BaSrIrCu [R3m] / r2SCAN+rVV10 / interband ε2 (3 eV): 9.3 / interband ε2 (5 eV): 3.3
NH4SbCl6 [C2/c] / r2SCAN+rVV10 / mean Bader basin volume (N): 15.9 Å³ / mean Bader basin volume (H): 3.0 Å³ / mean Bader basin volume (Sb): 12.2 Å³ / mean Bader basin volume (Cl): 29.5 Å³
AlVGe [P3_212] / DFT-r2SCAN / plasma frequency: 1.83 eV / rms Fermi velocity: 2.05 ×10⁵ m/s / resistivity times mean free path: 33.7 ×10⁻¹⁶ Ω m² / lowest plasma frequency: 1.68 eV / highest plasma frequency: 1.90 eV / resistivity times mean free path along best axis: 31.3 ×10⁻¹⁶ Ω m²
Th2OsPt3Si4 [P-4m2] / DFT-r2SCAN / electrons per atom (filled shells, Th 6d): 2.9 / band centre from the Fermi level (filled shells, Th 6d): -3.08 eV / electrons per atom (filled shells, Th 5f): 0.6 / band centre from the Fermi level (filled shells, Th 5f): -2.20 eV / electrons per atom (filled shells, Os 5d): 7.1 / band centre from the Fermi level (filled shells, Os 5d): -2.90 eV
ScCeSe3 [Cmcm] / DFT-r2SCAN / mean Bader basin volume (Ce): 20.7 Å³ / mean Bader basin volume (Sc): 10.8 Å³ / mean Bader basin volume (Se): 31.1 Å³
ZnCr2C [P6_3/mmc] / DFT-r2SCAN / shear modulus: 113 GPa / Young's modulus: 270 GPa / Poisson ratio: 0.20 / density: 6.67 g/cm³ / hydrostatic bulk modulus: 150 GPa / universal anisotropy index: 0.05
Li6HfTi2N6 [P-3] / r2SCAN shifted to the HSE06 gap / refractive index at long wavelengths: 2.63 / electronic permittivity: 6.92 / refractive index at 589 nm: 2.84 / birefringence at long wavelengths: 0.425 / birefringence at 589 nm: 0.566 / Abbe number: 9.3
Ba2AgSn3 [Fmmm] / DFT-r2SCAN / states at the Fermi level per eV per atom of its element (Ba 5d): 0.27 / states at the Fermi level per eV per atom of its element (Ag 4d): 0.015 / states at the Fermi level per eV per atom of its element (Sn 5s): 0.012 / states at the Fermi level per eV per atom of its element (Sn 5p): 0.21